optB86b-vdW gives the (0001) surface of TaZn3 (space group P63/mmc) (6.7 Å film) a work function of 4.49 eV.
LDA predicts that a two-dimensional (2D) nanosheet of S1 Se1 Te2 Zr2 (space group #6) (2L) has a work function of 5.10 eV.
HSE06 predicts that a C2 Ce1 Co1(0 1 0) slab (space group #9) (13.0 Å thick film) has a work function of 2.90 eV.
vdW-DF3-opt1 gives a B1 Mg1(11-20) slab (space group #166) (7.8 Å thick film) a work function of 4.11 eV.
r2SCAN gives a Ni4 Sb2 Y1(0 0 1) slab (space group #136) (10.0 Å thick film) a work function of 4.29 eV.
SOGGA gives the (001) surface of NbNi4P2 (space group P42/mnm) (3.5 Å film) a work function of 4.73 eV.
HSE06 gives a Pd1 Pt1 Se3 Te1(0 1 0) slab (space group #7) (6.0 Å thick film) a work function of 4.71 eV.
PBEsol gives the (101) surface of CaV2Ga4 (space group I4/mmm) (8.1 Å film) a work function of 4.63 eV.